Compound, Case, Method, Remark, Result
reaction Ru(C6H6)(chd)* → Ru(chd)* + C6H6* on Al-terminated RuAl(100) precovered with 14.9 Al per nm², "1.61 nm² cell, chd: 1,3-cyclohexadiene", harmonic transition-state theory on r²SCAN+rVV10//rev-vdW-DF2, "the same calculation in rev-vdW-DF2 missed its lab check on clean surfaces' barriers; the barrier may be too high, as the path starts above the reactants' lowest state; the layer is metastable; DFT didn't follow the whole path; may be too fast, as any rise to the separated fragments isn't counted", log10 of the rate constant of the forward reaction in s⁻¹ at 200 °C -5.1; log10 of the rate constant of the forward reaction in s⁻¹ at 300 °C -2.2; log10 of the rate constant of the forward reaction in s⁻¹ at 400 °C -0.2; log10 of the reactive uptake coefficient per gas-surface collision at T = 300 °C -12.6
surface reaction CH₃I(a) → CH₃(a) + I(a) on the Si termination of HfSi(210) (unit cell axes b < c < a), -, harmonic transition-state theory on optB88-vdW//rev-vdW-DF2, the same calculation in rev-vdW-DF2 missed its lab check on barriers, "log10 of the rate constant of the forward reaction in s⁻¹ at 200 °C 6.7; log10 of the rate constant of the forward reaction in s⁻¹ at 300 °C 7.7; log10 of the rate constant of the forward reaction in s⁻¹ at 400 °C 8.4; log10 of the site-normalized backward rate constant in s⁻¹ at unit coverages, 300 °C -0.2; log10 of the reactive uptake coefficient per gas-surface collision at T = 300 °C 0.0"
EtCp elimination from Al(CH₃CH(CH₂)CH₃)2(EtCp)* to Al(CH₃CH(CH₂)CH₃)2* + EtCp* on the Al-terminated NiAl(100) slab, -, harmonic transition-state theory on r²SCAN+rVV10//rev-vdW-DF2, "the same calculation in rev-vdW-DF2 missed its lab check on barriers; a bond is so stretched that an adsorbate may be little more than its pieces; an adsorbate's ring lies on the surface, and has nearly left its metal; the path may not begin at the reactant's pose; further bonds break past the saddle", log10 of the rate constant of the forward reaction in s⁻¹ at 200 °C 6.6; log10 of the rate constant of the forward reaction in s⁻¹ at 300 °C 7.7; log10 of the rate constant of the forward reaction in s⁻¹ at 400 °C 8.5
"CoCl₂(ads) → CoCl(ads) + Cl(ads) on CoSi₂(111) (Si termination, H precoverage 10.8 nm⁻²)", lateral cell area: 1.12 nm², harmonic transition-state theory on r²SCAN+rVV10//rev-vdW-DF2, the same calculation in rev-vdW-DF2 missed its lab check on clean surfaces' barriers, "log10 of the rate constant of the forward reaction in s⁻¹ at 200 °C 2.1; log10 of the rate constant of the forward reaction in s⁻¹ at 300 °C 4.0; log10 of the rate constant of the forward reaction in s⁻¹ at 400 °C 5.3; log10 of the site-normalized backward rate constant in s⁻¹ at unit coverages, 300 °C 1.1; base-10 logarithm of the reaction probability per incident gas molecule at 300 °C, if not blocked by the layer 0.0"
reaction Ir(EtCp)(chd)* + O* → Ir(EtCp)* + cyclo[CH(O)CHCH2CH2CHCH]* on Ir(111) precovered with 7.4 O per nm², "1.61 nm² cell, chd: 1,3-cyclohexadiene", harmonic transition-state theory on optB88-vdW//rev-vdW-DF2, "the same calculation in rev-vdW-DF2 missed its lab check on clean surfaces' barriers; includes a transfer of charge that depends on the cell, and is probably overstated; an adsorbed state may be short-lived; DFT didn't follow the whole path; may be too fast, as any rise to the separated fragments isn't counted", log10 of the forward rate constant in site⁻¹ s⁻¹ at 200 °C and unit coverages -2.2; log10 of the forward rate constant in site⁻¹ s⁻¹ at 300 °C and unit coverages 0.3; log10 of the forward rate constant in site⁻¹ s⁻¹ at 400 °C and unit coverages 2.0
MoO₂Br₂* → MoOBr₂* + O* on Mo(321) already carrying 7.2 × 10¹⁴ CO/cm², lateral cell area: 1.11 nm², harmonic transition-state theory on RPBE//rev-vdW-DF2, "the layer rearranges into a higher form than its reference, and a lower one may exist; it may split as it lands; may be too fast, as any rise to the separated fragments isn't counted", log10 of the rate constant of the forward reaction in s⁻¹ at 200 °C 6.1; log10 of the rate constant of the forward reaction in s⁻¹ at 300 °C 7.3; log10 of the rate constant of the forward reaction in s⁻¹ at 400 °C 8.2
Al(CH₃)₃F(a) → Al(CH₃)₃(a) + F(a) on the Pt(111) facet, -, harmonic transition-state theory on r²SCAN+rVV10//rev-vdW-DF2, the same calculation in rev-vdW-DF2 missed its lab check on barriers; a bond is so stretched that an adsorbate may be little more than its pieces, log10 of the rate constant of the forward reaction in s⁻¹ at 200 °C -6.1; log10 of the rate constant of the forward reaction in s⁻¹ at 300 °C -2.8; log10 of the rate constant of the forward reaction in s⁻¹ at 400 °C -0.5
the reaction CH3CH2OH* → CH2CH2OH* + H* on Rh(111) precovered with 3.0 CH2CHCH2 per nm², 1.01 nm² cell, harmonic transition-state theory on RPBE//rev-vdW-DF2, "the reactant is unbound in this method, so this means little", log10 of the rate constant of the forward reaction in s⁻¹ at 200 °C -2.8; log10 of the rate constant of the forward reaction in s⁻¹ at 300 °C -0.3; log10 of the rate constant of the forward reaction in s⁻¹ at 400 °C 1.4
the reaction Ta(CH3)3Cl2* + H* → Ta(CH3)2Cl2* + CH4* on Si-terminated TaSi2(10-12) precovered with 13.8 H per nm², 1.53 nm² cell, harmonic transition-state theory on optB88-vdW//rev-vdW-DF2, "the same calculation in rev-vdW-DF2 missed its lab check on clean surfaces' barriers; the surface itself rearranges; the layer rearranges into a higher form than its reference, and a lower one may exist; may be too fast, as any rise to the separated fragments isn't counted", log10 of the forward rate constant in site⁻¹ s⁻¹ at 200 °C and unit coverages -3.1; log10 of the forward rate constant in site⁻¹ s⁻¹ at 300 °C and unit coverages -0.5; log10 of the forward rate constant in site⁻¹ s⁻¹ at 400 °C and unit coverages 1.4
the reaction CH3CH2OH* → CH2CH2OH* + H* on Ru(0001) precovered with 1.9 (MeCp) per nm², 1.59 nm² cell, harmonic transition-state theory on r²SCAN+rVV10//rev-vdW-DF2, the same calculation in rev-vdW-DF2 missed its lab check on clean surfaces' barriers, "log10 of the rate constant of the forward reaction in s⁻¹ at 200 °C 3.8; log10 of the rate constant of the forward reaction in s⁻¹ at 300 °C 5.2; log10 of the rate constant of the forward reaction in s⁻¹ at 400 °C 6.3; log10 of the site-normalized backward rate constant in s⁻¹ at unit coverages, 300 °C 3.2"
reaction CuCl* + H* → Cu* + HCl* on Al/Cu-terminated η2-CuAl(001) (axes b < c < a), -, harmonic transition-state theory on rev-vdW-DF2, "this method missed its lab check on barriers; only an estimate, as no saddle converged", "log10 of the forward rate constant in site⁻¹ s⁻¹ at 200 °C and unit coverages -6.1; log10 of the forward rate constant in site⁻¹ s⁻¹ at 300 °C and unit coverages -2.7; log10 of the forward rate constant in site⁻¹ s⁻¹ at 400 °C and unit coverages -0.2; log10 of the site-normalized backward rate constant in s⁻¹ at unit coverages, 300 °C 12.9"
the reaction SiH2I2* → SiHI2* + H* on Ni/Si-terminated NiSi(111) precovered with 1.3 iPr-amd per nm², "1.54 nm² cell, iPr-amd: N,N'-diisopropylacetamidinate", harmonic transition-state theory on optB88-vdW//rev-vdW-DF2, the same calculation in rev-vdW-DF2 missed its lab check on clean surfaces' barriers; an adsorbed state may be short-lived, log10 of the rate constant of the forward reaction in s⁻¹ at 200 °C 10.0; log10 of the rate constant of the forward reaction in s⁻¹ at 300 °C 10.4; log10 of the rate constant of the forward reaction in s⁻¹ at 400 °C 10.6
dissociation of adsorbed Hf(NH₃)Br₂ into adsorbed Hf(NH₂)Br₂ and H on the Hf/N-terminated HfN(100) surface, -, harmonic transition-state theory on optB88-vdW//rev-vdW-DF2, "the same calculation in rev-vdW-DF2 missed its lab check on barriers; the barrier may be too low, as DFT didn't follow the whole path", "log10 of the rate constant of the forward reaction in s⁻¹ at 200 °C 7.1; log10 of the rate constant of the forward reaction in s⁻¹ at 300 °C 8.0; log10 of the rate constant of the forward reaction in s⁻¹ at 400 °C 8.6; log10 of the site-normalized backward rate constant in s⁻¹ at unit coverages, 300 °C -2.7"
the reaction Al(CH3CH(CH2)CH3)Cl* → AlCl* + CH3CH(CH2)CH3* on Al/Cu-terminated θ-CuAl2(101), -, harmonic transition-state theory on RPBE//rev-vdW-DF2, -, "log10 of the rate constant of the forward reaction in s⁻¹ at 200 °C 4.1; log10 of the rate constant of the forward reaction in s⁻¹ at 300 °C 5.6; log10 of the rate constant of the forward reaction in s⁻¹ at 400 °C 6.6; log10 of the site-normalized backward rate constant in s⁻¹ at unit coverages, 300 °C 4.7"
CH₃CH₂C(a) → CH₃CHC(a) + H(a) on the Al-terminated (101̄1) face of Ni₂Al₃, -, harmonic transition-state theory on RPBE//rev-vdW-DF2, -, "log10 of the rate constant of the forward reaction in s⁻¹ at 200 °C 1.7; log10 of the rate constant of the forward reaction in s⁻¹ at 300 °C 3.7; log10 of the rate constant of the forward reaction in s⁻¹ at 400 °C 5.1; log10 of the site-normalized backward rate constant in s⁻¹ at unit coverages, 300 °C 5.8"
reaction TaCp2(NH)* → TaCp(NH)* + (Cp)* on N-terminated ε-TaN(10-11), -, harmonic transition-state theory on rev-vdW-DF2, "this method missed its lab check on barriers; the barrier may be far too high, as the path may not begin at the reactant's lowest pose; an earlier saddle may be higher", "log10 of the rate constant of the forward reaction in s⁻¹ at 200 °C 6.3; log10 of the rate constant of the forward reaction in s⁻¹ at 300 °C 7.8; log10 of the rate constant of the forward reaction in s⁻¹ at 400 °C 8.8; log10 of the site-normalized backward rate constant in s⁻¹ at unit coverages, 300 °C 0.7"
"bond scission in SiHCl₃* yielding SiHCl₂* + Cl* on TiSi₂(111) (Strukturbericht C54, Si-terminated, 8.8 preadsorbed Si* per nm²)", lateral cell area: 1.36 nm², harmonic transition-state theory on RPBE//rev-vdW-DF2, "the reactant is unbound in this method, so this means little", log10 of the rate constant of the forward reaction in s⁻¹ at 200 °C 0.2; log10 of the rate constant of the forward reaction in s⁻¹ at 300 °C 2.3; log10 of the rate constant of the forward reaction in s⁻¹ at 400 °C 3.8
the reaction H2O* + I* → HI* + OH* on Sc/Si-terminated ScSi(010) (axes c < a < b), -, harmonic transition-state theory on rev-vdW-DF2, this method missed its lab check on barriers, "log10 of the forward rate constant in site⁻¹ s⁻¹ at 200 °C and unit coverages 1.4; log10 of the forward rate constant in site⁻¹ s⁻¹ at 300 °C and unit coverages 3.2; log10 of the forward rate constant in site⁻¹ s⁻¹ at 400 °C and unit coverages 4.4; log10 of the site-normalized backward rate constant in s⁻¹ at unit coverages, 300 °C 12.0"
the reaction SiH4* → SiH3* + H* on Si-terminated Mo3Si(110) precovered with 8.9 Si per nm², 1.35 nm² cell, harmonic transition-state theory on optB88-vdW//rev-vdW-DF2, the same calculation in rev-vdW-DF2 missed its lab check on clean surfaces' barriers, "log10 of the rate constant of the forward reaction in s⁻¹ at 200 °C 5.4; log10 of the rate constant of the forward reaction in s⁻¹ at 300 °C 6.4; log10 of the rate constant of the forward reaction in s⁻¹ at 400 °C 7.1; log10 of the site-normalized backward rate constant in s⁻¹ at unit coverages, 300 °C 0.7; log10 of the reactive uptake coefficient per gas-surface collision at T = 300 °C -4.4"
elementary step NH₃(ads) + I(ads) → NH₂(ads) + HI(ads) on tetragonal MoSi₂(110) (Mo/Si termination), -, harmonic transition-state theory on rev-vdW-DF2, this method missed its lab check on barriers, "log10 of the forward rate constant in site⁻¹ s⁻¹ at 200 °C and unit coverages -4.2; log10 of the forward rate constant in site⁻¹ s⁻¹ at 300 °C and unit coverages -1.4; log10 of the forward rate constant in site⁻¹ s⁻¹ at 400 °C and unit coverages 0.6; log10 of the site-normalized backward rate constant in s⁻¹ at unit coverages, 300 °C 9.2"